Simulation summary

15R-SiC by r²SCAN → percent change in lattice parameter a per 1% change in volume 0.33, % change in c per 1% change in cell volume 0.33
Ca2WN3 (P-1) by r²SCAN → calcium phonon band centre 199 cm⁻¹, tungsten phonon band centre 186 cm⁻¹, nitrogen phonon band centre 471 cm⁻¹